Simulation summary

O7 Ta1 Y3 (space group Cmcm, orthorhombic) by DFT (PBEsol) -> directionally averaged hole effective mass (harmonic mean) 1.735 m₀
Ca4AgGeN2 (space group Amm2) by DFT (LDA) -> density of states within about 0.2 eV of the Fermi energy 0.184 states/eV per atom